- CoMo3S8 (space group P3m1), double counting: fixed, bands: r2scan, kelvin: 600: r2SCAN+DMFT at 600 K with a fixed double counting smaller of the magnetic-ion shares of the valence and conduction band edge states in DMFT, taken as 0 when no gap exists or a wide band sets it 0.00 %
- HfSnN2 (space group R-3m): r²SCAN theoretical E_gap 0.00 eV
- CrTh2N4 (chromium thorium nitride) (space group I4/mmm, #139): r²SCAN (remark: the magnetic order is undecided) maximum atomic magnetic moment μ_max 1.49 μ_B, spontaneous magnetization 0.00 T, magnitude of the spin polarisation P at the Fermi energy 0.00 %
- Zr-Co-In compound Zr2Co2In (space group P4/mbm, #127), (110)-oriented surface: r²SCAN work function 4.03 eV
- BaHg2(AsO4)2 (space group R-3): HSE06 theoretical smallest direct gap 2.64 eV
- Hf2TiC3 (space group P-3m1): r²SCAN shear modulus 189 GPa, elastic modulus (E) 453 GPa
- CaYNiF7 (calcium yttrium nickel fluoride) (space group Pnma, #62): r2SCAN+U cell volume per atom 13.5 Å³ per atom
- CoSbF6 (space group P-1): r2SCAN+U+rVV10 ρ_calc 4.69 g/cm3, decomposition energy ΔE_d (compound minus competing phases) 35 meV per atom
- MnFeHfN3 (manganese iron hafnium nitride) (space group Pc, #7): r²SCAN net magnetic moment μ 0.00 μB per atom
- LaCr2As2 (lanthanum chromium arsenide) (space group I4/mmm, #139): r2SCAN+rVV10 ρ_calc 6.60 g/cm3, E_coh per atom 4.40 eV atom⁻¹, DOS(E_F) 0.481 per eV per atom
- Ti3Te7 (titanium telluride) (space group C2/m, #12): r2SCAN+rVV10 net magnetic moment μ 0.00 μB per atom
- GaCuSc2LiH (space group P4/nmm, #129): r²SCAN ρ_calc 4.30 g/cm3, decomposition energy ΔE_d (compound minus competing phases) 39 meV per atom, E_coh per atom 3.58 eV atom⁻¹, DOS(E_F) 0.29 per eV per atom
- Hf3Ni4Bi4 (space group I-42m): r²SCAN net magnetic moment μ 0.00 μB per atom
- Mg6Sn5P12 (magnesium tin phosphide) (space group I-43m, #217): r²SCAN enthalpy of formation -0.20 eV atom⁻¹
- CrB-type YCo (space group Cmcm): r²SCAN ρ_calc 5.87 g/cm3, decomposition energy ΔE_d (compound minus competing phases) 17 meV per atom, E_coh per atom 4.52 eV atom⁻¹, DOS(E_F) 0.26 per eV per atom
- CrC3O6 (space group Cmcm, #63): r2SCAN+U+rVV10 net magnetic moment μ 0.00 μB per atom